Computed values

An O atom (bonded to 1 In and 3 Zn at 1.92 to 2.17 Å) in amorphous InGaZnO4 of low density (5.24 g/cm³) (defect-free, quenched sample 5) was studied in DFT (r2SCAN) (remark: such values missed their lab check; a learned potential made the glass), where its NQCC C_Q for ¹⁷O equals -2.18 MHz and its asymmetry parameter of the nuclear quadrupole interaction equals 0.53.
An O atom (bonded to 3 Ga at 1.85 to 1.96 Å) in non-crystalline Ga2O3 (defect-free, melt-quenched sample 4) was studied in LAK on r²SCAN geometries (remark: such values missed their lab check; a learned potential made the glass), where its NQCC C_Q for ¹⁷O equals 5.63 MHz.
An O atom (bonded to 1 In, 1 Ga and 2 Zn; 2.97 Å from the defect) at an O vacancy (charge +2; the missing O was bonded to 3 In; nearest metals In at 2.3 Å, In at 2.4 Å, In at 2.7 Å, Ga at 3.0 Å and Zn at 3.1 Å) in amorphous 4:2:3 indium-gallium-zinc oxide was studied in HSE06 on r²SCAN geometries (remark: such values missed their lab check; a learned potential made the glass; includes a lasting rearrangement of the glass), where its NQCC C_Q for ¹⁷O equals 3.23 MHz.